a regular Si-O bond near the interface of amorphous SiO2 on amorphous InGaZnO4 (model 2), 2.1 Å into the amorphous SiO2 from interface 1, total charge 0, reaction: Si-O + a free H atom → Si• + H-O by RPBE (remark: one path at one site in one model; an end point may not be fully relaxed; not checked against measurements) -> energy of the initial state relative to the neutral site alone and a free H atom 0.30 eV